According to r2SCAN+rVV10, wurtzite GaN with 25% Sr and 25% Sn on the cation sublattice (fully relaxed Ga24Sr12Sn12N48 supercell, one special quasi-random structure) (remark: not checked against measurements) has an a of 3.466 Å and a unit-cell parameter c of 5.503 Å.
At the r2SCAN level, PdLi2Sb [F-43m] shows a lattice constant a of 6.343 Å.
According to HSE06, HfO2 (polar orthorhombic, Pca2_1) co-doped with La on 6.25% and Si on 3.12% of cation sites, with charge-compensating vacancies on 1.56% of the O sublattice (fully relaxed Hf29La2SiO63 supercell, one special quasi-random structure) (remark: not checked against measurements; a more distorted form of the stress-free polar phase is lower) has an a of 5.286 Å, a b-axis length of 5.076 Å and a unit-cell parameter c of 5.102 Å.
At the r2SCAN+rVV10 level, wurtzite GaN with B on 12.5% of the cation sites (stress-free, one quasi-random Ga42B6N48 cell) (remark: not checked against measurements) shows an a of 3.099 Å and a unit-cell parameter c of 5.057 Å.
According to r2SCAN+rVV10, (Zn, Hf)-codoped AlN in the rocksalt structure (16.7% and 16.7% of cation sites, respectively) (fully relaxed Al32Zn8Hf8N48 supercell, one special quasi-random structure) (remark: not checked against measurements) has an a of 4.198 Å.
At the PBEsol level, Ru2Si [Pnma] shows a lattice constant a of 5.2359 Å, a b-axis length of 3.9928 Å and a c-axis length of 7.384 Å.
At the LDA level, Cd-substituted wurtzite ZnO (33.3% cation-site substitution) (fully relaxed Zn32Cd16O48 supercell, one special quasi-random structure) (remark: not checked against measurements) shows an a of 3.307 Å and a unit-cell parameter c of 5.306 Å.
At the r2SCAN+rVV10 level, Ce-alloyed polar Pca2₁ HfO2 with Ce on 18.8% of cation sites (fully relaxed Hf26Ce6O64 supercell, one special quasi-random structure) shows an a of 5.288 Å, a b-axis length of 5.109 Å and a unit-cell parameter c of 5.132 Å.
According to r2SCAN, polar o-HfO2 co-doped on the cation sublattice with Y (3.12%) and Nb (3.12%) (fully relaxed Hf30YNbO64 supercell, one special quasi-random structure) (remark: not checked against measurements) has an a of 5.254 Å, a b-axis length of 5.036 Å and a unit-cell parameter c of 5.066 Å.
According to HSE06, polar orthorhombic (Pca21) ZrO2 with Gd on 12.5% of the cation sites and Nb on 12.5% of the cation sites (stress-free, one quasi-random Zr24Gd4Nb4O64 cell) (remark: not checked against measurements; the polar phase is strongly distorted) has an a of 5.357 Å, a b-axis length of 5.093 Å and a unit-cell parameter c of 5.134 Å.
At the PBEsol level, polar orthorhombic (Pca21) Hf0.5Zr0.5O2 with La on 12.5% of the cation sites and compensating vacancies on 3.12% of the O sites (stress-free, one quasi-random Hf14Zr14La4O62 cell) (remark: not checked against measurements) shows an a of 5.279 Å, a b-axis length of 5.106 Å and a unit-cell parameter c of 5.149 Å.
At the LDA level, Sc-doped rutile TiO2 with 2 Sc replacing Ti and 1 O vacancy per 8 formula units (coherent (110) epitaxy on SnO2, most stable of the configurations tested, Cm, axes in the ideal rutile setting with a ≤ b) (remark: not checked against measurements; for one orientation of the dopants) shows a lattice constant a of 4.560 Å, a cell length b of 4.619 Å, a c-axis length of 3.194 Å and a volume per formula unit of 33.63 Å³.
According to HSE06, Hf0.5Zr0.5O2:Sr (Pca2₁, 3.12% cation-site substitution, 1.56% of O sites vacant for charge balance) (fully relaxed Zr16Hf15SrO63 supercell, one special quasi-random structure) (remark: not checked against measurements) has an a of 5.267 Å, a b-axis length of 5.053 Å and a unit-cell parameter c of 5.096 Å.
According to LDA, wurtzite Al0.75Sc0.25N with 2.08% of the anions replaced by As (fully relaxed Al36Sc12N47As supercell, one special quasi-random structure) (remark: not checked against measurements) has an a of 3.223 Å and a unit-cell parameter c of 4.956 Å.
At the PBEsol level, layered hexagonal Ga0.75Sc0.25N alloyed with B (16.7% of the cation sublattice), flat layers imposed (fully relaxed Ga28Sc12B8N48 supercell, one special quasi-random structure) (remark: not checked against measurements) shows an a of 3.269 Å and a unit-cell parameter c of 4.854 Å.
At the r2SCAN+rVV10 level, layered hexagonal (held flat) AlN with La on 8.33% of the cation sites (clamped to the wurtzite phase's (0001) plane at -2% biaxial strain, one quasi-random Al44La4N48 cell) (remark: not checked against measurements) shows an a of 3.116 Å and a unit-cell parameter c of 5.240 Å.
According to r2SCAN+rVV10, layered hexagonal ZnO co-doped with 4.17 cat% Li and 4.17 cat% In, held flat (fully relaxed Zn44Li2In2O48 supercell, one special quasi-random structure) (remark: not checked against measurements) has an a of 3.423 Å and a unit-cell parameter c of 4.454 Å.
At the r2SCAN+rVV10 level, polar o-Hf0.5Zr0.5O2 co-doped on the cation sublattice with La (6.25%) and Ta (6.25%) ((001) growth plane, -2% biaxial strain, disorder represented by a single quasi-random Hf14Zr14La2Ta2O64 supercell) (remark: not checked against measurements) shows an a of 5.167 Å, a b-axis length of 4.977 Å and a unit-cell parameter c of 5.171 Å.
According to r2SCAN+rVV10, perovskite SrHfO3 with 2 Sc for Hf and 1 O vacancy in 8 formula units (lowest arrangement found, stress-free, space group Pm, pseudocubic axes a ≤ b ≤ c) (remark: not checked against measurements) has a lattice constant a of 4.061 Å, a cell length b of 4.070 Å, a c-axis length of 4.079 Å, a volume per formula unit of 67.42 Å³, a mean interoctahedral B–X–B bond angle of 158.0 deg and a greatest deviation of any interaxial angle from 90° of 0.2 deg.
At the r2SCAN+rVV10 level, ZrO2:Mg (Pca2₁, 3.12% cation-site substitution, 1.56% of O sites vacant for charge balance) ((001) growth plane, +1% biaxial strain, disorder represented by a single quasi-random Zr31MgO63 supercell) (remark: not checked against measurements) shows an a of 5.314 Å, a b-axis length of 5.109 Å and a unit-cell parameter c of 5.064 Å.
According to PBEsol, In-substituted Al0.67Sc0.33N in the zinc blende structure, with an In cation site fraction of 4.17% (fully relaxed Al30Sc16In2N48 supercell, one special quasi-random structure) (remark: not checked against measurements) has an a of 4.556 Å.
According to PBEsol, perovskite CaTiO3 with 4 La for Ca and 4 Al for Ti in 8 formula units (one quasi-random cell, stress-free, space group P1, pseudocubic axes a ≤ b ≤ c) (remark: not checked against measurements) has a lattice constant a of 3.787 Å, a cell length b of 3.804 Å, a c-axis length of 3.810 Å and a volume per formula unit of 54.89 Å³.
At the r2SCAN+rVV10 level, anatase TiO2:Te (2 Te_Ti per 8 f.u.) (single SQS, zero stress, space group P-1, ideal anatase axes with a ≤ b) (remark: not checked against measurements) shows a lattice constant a of 3.773 Å, a cell length b of 3.864 Å, a c-axis length of 10.745 Å, a volume per formula unit of 38.68 Å³ and a greatest deviation of any interaxial angle from 90° of 6.6 deg.
At the r2SCAN level, B-substituted Al0.67Sc0.33N in the zinc blende structure, with a B cation site fraction of 2.08% (fully relaxed Al31Sc16BN48 supercell, one special quasi-random structure) (remark: not checked against measurements) shows an a of 4.522 Å.